| compound | case | theory | remark | ΔE$_{rxn}$ of O vacancy filling (½Cl$_{2}$ reference, charge 0 → +1, E$_{F}$ = E$_{C}$, negative when favored) [eV] | ΔE$_{rxn}$ of O vacancy filling (½Cl$_{2}$ reference, charge +2 → +1, E$_{F}$ = E$_{C}$, negative when favored) [eV] |
|---|---|---|---|---|---|
| substitutional chlorine impurity (Cl_O) in amorphous InGaZnO$_{4}$ | at an O site originally bonded to Ga at 1.93 Å, Zn at 1.95 Å, Ga at 1.97 Å | HSE | a learned potential made the glass; not checked against measurements; one site in one model | -2.53 | -1.40 |